Calculated properties

* TiPtS3Se in P3m1, No. 156, -0.8% biaxial strain in the (0001) plane: r2SCAN+D3(BJ) (remark: doubtful: the gap is so narrow that the bands may be crossed or inverted) theoretical direct gap Eg,dir 0.380 eV
* SbScF6 in R-3, No. 148: PET-MAD-S 1.6+D3(BJ) (machine-learned potential) (remark: doubtful: it relaxed to a cell whose proportions differ from the given one's by over 8%) lowest q = 0 optical phonon frequency ν_opt (minus sign if imaginary) 75.44 1/cm